Q: What does DFT-PBEsol give for Na substituting for Li in Li6UO6 [R-3m] (16.7% Na)?
A: The computed widest gap near the Fermi level is 2.206 eV and the computed gap between filled and empty levels is 2.206 eV.

Task: estimate the BEEF-vdW result for the (100) face of Bi₂O₂Se [C2/c, #15] (8.3 Å film) (remark: doubtful: it includes the strain energy of another functional's geometry).
Answer: surface energy 0.23 J/m²

Q: What does DFT-HSE06 give for the (11-20) face of Sc₂SbSe [P-6m2, #187] (7.9 Å film)?
A: The density of states within about 0.2 eV of the Fermi level is 0.520 states/eV per atom.

Q: What does DFT-HSE06 give for a neutral missing Bi atom (VBi) in BiMnNa [P4/nmm, #129] (24-atom cell) (remark: doubtful: the moment doesn't fit the electron count, so bands are partly filled on this k-mesh)?
A: The computed gap between filled and empty levels is 0.000 eV, the net spin moment of the cell is 0.500 μB and the largest spin moment on one atom is 4.339 μB.